{"compound": "a shorted capacitor of wurtzite Ga0.67Sc0.33N (0001) between Ag(111) electrodes", "system": "8 cation planes thick, ordered alloy with zigzag chains of the rarer cation, fcc Ag strained to fit the film, abrupt single-domain model, planes counted from the interface that the polarization points away from", "method": "r2SCAN+rVV10", "remark": "not checked against measurements", "DOS at the Fermi level in cation layer 7 [per eV per cation]": 0.0090, "DOS at the Fermi level in cation layer 8 [per eV per cation]": 0.045}
{"compound": "amorphous In-Ga-Zn oxide (In:Ga:Zn = 3:2:1)", "system": "In atom (bonded to 6 O; 3.40 Å from the defect) (the lower in coupling of 2 such) at an O vacancy holding one H (charge +1; as H on metal; the missing O was bonded to 2 In and 1 Ga; nearest metals In at 1.9 Å, In at 2.1 Å, Ga at 2.7 Å, Ga at 3.1 Å and Ga at 3.4 Å)", "method": "r2SCAN meta-GGA", "remark": "such values missed their lab check, which had only other elements; a learned potential made the glass", "C_Q(¹¹⁵In) [MHz]": -281, "electric-field-gradient (EFG) asymmetry η": 0.74}
{"compound": "reaction Sc(MeCp)* → Sc(cyclo[C(CH2)CHCHCHCH])* + H* on Sc/Si-terminated ScSi(010) (axes c < a < b)", "method": "optB88-vdW//rev-vdW-DF2", "remark": "the same calculation in rev-vdW-DF2 missed its lab check; the barrier may be too low, as DFT didn't follow the whole path", "forward barrier E_a,fwd, referenced to the adsorbed reactant [eV]": 0.48}
{"compound": "the reaction RuO3* → RuO2* + O* on Al/Ru-terminated RuAl(110)", "method": "harmonic transition-state theory on RPBE//rev-vdW-DF2", "remark": "the barrier may be far too high, as the top wasn't joined to the reactant; no saddle, as the path falls straight to the products", "base-10 logarithm of the forward reaction rate constant in s⁻¹ at 200 °C": 5.9, "base-10 logarithm of the forward reaction rate constant in s⁻¹ at 300 °C": 7.0, "base-10 logarithm of the forward reaction rate constant in s⁻¹ at 400 °C": 7.7, "log10 of the reverse rate constant in s⁻¹ at 300 °C, per site at unit coverages": 4.8, "log10 of the reaction probability per incident gas molecule at 300 °C": 0.0}
{"compound": "the reaction BHF* → BH* + F* on Ir(100)", "method": "r2SCAN+rVV10//rev-vdW-DF2", "remark": "the same calculation in rev-vdW-DF2 missed its lab check", "forward barrier E_a,fwd, referenced to the adsorbed reactant [eV]": 0.62}
{"compound": "reaction Ni(iPr-dad)2* → Ni(CH3CH(CH3)NCHCHNC(CH3)CH3)(iPr-dad)* + H* on Al/Ni-terminated NiAl(110) precovered with 8.5 H per nm²", "system": "1.64 nm² cell, iPr-dad: 1,4-diisopropyl-1,4-diazabutadiene", "method": "RPBE//rev-vdW-DF2", "remark": "any barrier to entering the layer is left out", "transition-state energy referenced to the vapour-phase reactant [eV]": 2.06}
{"compound": "bare Si0.25Ge0.75(001)-2×1", "system": "band of the scissor of PH2 bonded to Si (one mode per cell) at the reacting site after the step PH3(g) → PH2* + H* (at the two atoms of one dimer (bare Si and bare Si)), computational cell 2.5 nm² in area", "method": "DFT (PBEsol)", "remark": "not checked against measurements; the product may have lower forms; rough, from few k-points", "IR intensity per cell summed over both in-plane directions [km/mol]": 26}
{"compound": "amorphous multicomponent oxide with In, Ga and Zn cations in a mole ratio of 2:1:1", "system": "O atom (bonded to 4 In; 3.37 Å from the defect) at an O vacancy (charge +2; the missing O was bonded to 1 In, 2 Ga and 1 Zn; nearest metals In at 1.9 Å, Ga at 2.2 Å, Zn at 2.2 Å, Ga at 2.3 Å and Zn at 2.9 Å)", "method": "r2SCAN meta-GGA", "remark": "such values missed their lab check; a learned potential made the glass; the sign means little, as η is near 1", "¹⁷O QCC (C_Q) [MHz]": -1.73, "electric-field-gradient (EFG) asymmetry η": 0.94}
{"compound": "cubic niobium carbide", "space_group": "Fm-3m, cubic", "system": "O_i defect, most stable configuration, O on the site of a displaced C atom, 6 Nb and 1 C neighboring O, host C left off lattice positions, O from H2O with H2 evolution", "method": "r2SCAN meta-GGA", "remark": "not checked against measurements; the defect's cell may have distorted, which slightly raises its energy", "solution energy E_sol excluding zero-point energy [eV]": 3.82, "dissolution energy including zero-point vibrational energy [eV]": 3.58}
{"compound": "CH3OH* → CH2OH* + H* on Cp-precovered Rh(211) (1.7 Cp/nm²)", "system": "slab area 1.78 × 10⁻¹⁴ cm² per cell", "method": "RPBE//rev-vdW-DF2", "remark": "not checked against measurements; the search may have missed a lower arrangement of the layer", "energy change of the surface reaction, each species adsorbed on its own [eV]": -0.28}
{"compound": "amorphous In-Ga-Zn oxide (In:Ga:Zn = 2:3:1)", "system": "Ga atom (neighbours O at 1.88, 1.92, 1.94 and 2.00 Å; H at 1.61 Å; nearest metal Ga at 2.99 Å; 1.61 Å from the defect) at an O vacancy holding one H (charge -1; as H on metal; the missing O was bonded to 1 In, 2 Ga and 1 Zn; nearest metals In at 1.6 Å, Ga at 2.0 Å, Ga at 2.1 Å, Zn at 2.7 Å and Ga at 3.5 Å)", "method": "r2SCAN meta-GGA", "remark": "such values missed their lab check; a learned potential made the glass; it may ionize in a larger cell; metals trap two of the electrons, and in HSE06 such forms are almost never as stable as charge +1", "⁷¹Ga quadrupolar coupling constant C_Q [MHz]": 24.9, "electric-field-gradient (EFG) asymmetry η": 0.86}
{"compound": "Zr-substituted TaSi2(10-12) (Si-terminated, one Si → Zr, site depth 0.4 Å)", "method": "BEEF-vdW on rescaled rev-vdW-DF2 geometries", "remark": "the same calculation in rev-vdW-DF2 missed its lab check on pure metals", "substitution energy E_sub (Zr on the Si site, elemental solid reference states) [eV]": 0.55, "energy of the impurity at this site relative to the same kind of site 4.2 Å deep (negative means more stable here) [eV]": -1.28}
{"compound": "hexagonal zirconium diboride", "space_group": "P6/mmm, hexagonal", "system": "Fe_i diffusion", "method": "PBEsol on r2SCAN geometries", "magnetic moment of Fe in the lowest-energy state [μB]": 0}
{"compound": "amorphous multicomponent oxide with In, Ga and Zn cations in a mole ratio of 1:4:1", "system": "O atom (bonded to 2 In, 1 Ga and 1 Zn; 3.56 Å from the defect) at an O vacancy (charge 0; the missing O was bonded to 3 Ga; nearest metals Ga at 1.5 Å, Ga at 1.7 Å, Ga at 2.5 Å, Ga at 3.3 Å and Ga at 3.5 Å)", "method": "LAK on r2SCAN geometries", "remark": "such values missed their lab check; a learned potential made the glass; the sign means little, as η is near 1", "¹⁷O QCC (C_Q) [MHz]": -2.13}
{"compound": "OsAl", "space_group": "Pm-3m", "system": "Ta on Al's site", "method": "r2SCAN meta-GGA", "remark": "not checked against measurements", "heat of solution of tantalum (references: bulk Ta and bulk Al) [eV]": -0.78}
{"compound": "cubic carbon", "space_group": "Fd-3m, cubic", "system": "(Al_C–Ge_C) defect complex, lowest-energy configuration for each charge state", "method": "DD-r2SCAN", "remark": "the pair may not be bound", "ΔV_rel (q = -1, E_F = E_V) [Å³]": 20.8, "relaxation volume in charge state -1 with the Fermi level at the conduction band minimum [Å³]": 20.0, "linear strain dependence of the formation energy under in-plane biaxial tension on (001), defect charge -1, Fermi level pinned at the valence band edge [meV/%]": -1089, "rate of change of the formation energy with uniaxial-stress tensile strain along [110], q = -1, Fermi energy at the valence band edge, lowest value over orientations [meV/%]": -581, "upper limit over orientations of the formation energy vs. tensile strain slope, uniaxial stress along [110], charge -1, Fermi energy at the valence band edge [meV/%]": -497}